Calculated properties

r2SCAN+rVV10 gives Au(111) on MgCO3(10−14) (calcite structure) (remark: this method failed a lab check: a work of adhesion's change between two substrates) a work of interfacial separation per unit area of 0.450 J/m2, a W_ad (capped at 2γ_metal) of 0.452 J/m2 and a contact angle (CA) of 129 deg.
r2SCAN+rVV10 gives Fe(110) on Ga₂O₃(010) (β-gallia structure) (remark: this method failed a lab check: a work of adhesion's change between two substrates) a work of interfacial separation per unit area of 2.68 J/m2, a W_ad (capped at 2γ_metal) of 2.68 J/m2 and a contact angle (CA) of 93.3 deg.
r2SCAN+rVV10 predicts that Pm-3m LaAlO3(110) on I-42d CuInS2(110) has an interface separation energy of 1.36 J/m2, a shortest distance across the interface of 2.24 Å and an interface dipole potential step ΔV of -0.998 eV.
r2SCAN+rVV10 predicts that R-3m CaCN2(11-20) on Fm-3m Rb2O(111), fit 2 has an interface separation energy of 0.695 J/m2, a shortest distance across the interface of 2.20 Å and an interface dipole potential step ΔV of 2.31 eV.
r2SCAN+rVV10 predicts that Fm-3m LiF(100) on Fm-3m MgS(100), fit 2 has an interface separation energy of 0.318 J/m2, a shortest distance across the interface of 2.09 Å and an interface dipole potential step ΔV of -1.62 eV.
r2SCAN+rVV10 predicts that a cubic SiC₂N₄(100)/rhombohedral RbLuS₂(0001) stack has an interface separation energy of 0.387 J/m2, a shortest distance across the interface of 2.95 Å and an interface dipole potential step ΔV of 4.31 eV.
r2SCAN+rVV10 predicts that an orthorhombic ZrO₂(210)/hexagonal GaN(112̄0) stack has an interface separation energy of 1.59 J/m2, a shortest distance across the interface of 1.91 Å and an interface dipole potential step ΔV of -0.517 eV.
r2SCAN+rVV10 gives a tetragonal MnPt(101)/hexagonal Ti₃Al(101̄0) stack an interface separation energy of 4.33 J/m2, a shortest distance across the interface of 2.61 Å and a work function difference (MnPt minus Ti₃Al) of 1.44 eV.
r2SCAN+rVV10 predicts that F-43m YNiBi(110) on Fm-3m MgO(100), fit 2 has an interface separation energy of 0.647 J/m2, a shortest distance across the interface of 2.35 Å and an interface dipole potential step ΔV of 1.28 eV.
r2SCAN+rVV10 gives a cubic Ta₃Al₂C(110)/tetragonal TiAl₃(101) stack an interface separation energy of 3.62 J/m2, a shortest distance across the interface of 2.46 Å and a work function difference (Ta₃Al₂C minus TiAl₃) of -0.384 eV.
r2SCAN+rVV10 predicts that Fm-3m DyH2(111) on Fm-3m Al(100), fit 4 has an interface separation energy of 1.53 J/m2, a shortest distance across the interface of 2.18 Å and a work function difference (DyH₂ minus Al) of -1.38 eV.
r2SCAN+rVV10 predicts that a cubic Li(100)/cubic Nb(100) stack, coincidence cell 3 has an interface separation energy of 1.70 J/m2, a shortest distance across the interface of 2.87 Å and a work function difference (Li minus Nb) of -0.569 eV.